DFT results

reaction Al(N(CH3)2)3* + TiCpCl3* → Al(N(CH3)2)3Cl* + TiCpCl2* on Al-terminated Al3Ti(110) / rev-vdW-DF2 / titanium-chlorine distance in the activated complex (bond being broken) 3.43 Å / Al···Cl distance in the TS geometry (bond making) 2.81 Å / transition-state imaginary-mode wavenumber with immobile slab atoms, sign dropped 67 cm-1 / net QTAIM charge on the adsorbate in the transition state -2.12 e / ZPE correction to E_a,fwd 0.01 eV
Al(C₂H₅)₃* + Ti(CH₃)Cl₃* -> Al(C₂H₅)₃Cl* + Ti(CH₃)Cl₂* on γ-TiAl(110) with Al termination / rev-vdW-DF2 (remark: the saddle is only one stage's, and another may be higher; DFT didn't follow the whole path) / titanium-chlorine distance in the activated complex (bond being broken) 3.43 Å / Al···Cl distance in the TS geometry (bond making) 2.52 Å / transition-state imaginary-mode wavenumber with immobile slab atoms, sign dropped 49 cm-1 / net QTAIM charge on the adsorbate in the transition state -1.96 e / ZPE correction to E_a,fwd -0.04 eV
splitting of surface-bound TiCl into titanium and chlorine adatoms on the Si-terminated (021) face of TiSi₂ in the C49 structure (a axis shortest, b axis longest) / rev-vdW-DF2 (remark: the surface itself rearranges) / titanium-chlorine distance in the activated complex (bond being broken) 2.95 Å / transition-state imaginary-mode wavenumber with immobile slab atoms, sign dropped 94 cm-1 / net QTAIM charge on the adsorbate in the transition state 0.33 e / ZPE correction to E_a,fwd -0.01 eV
elementary step Ti(NH₂)Cl₃* → Ti(NH₂)Cl₂* + Cl* at the N/Ti-terminated (100) surface of TiN / rev-vdW-DF2 / titanium-chlorine distance in the activated complex (bond being broken) 3.82 Å / transition-state imaginary-mode wavenumber with immobile slab atoms, sign dropped 54 cm-1 / net QTAIM charge on the adsorbate in the transition state -0.89 e / ZPE correction to E_a,fwd -0.03 eV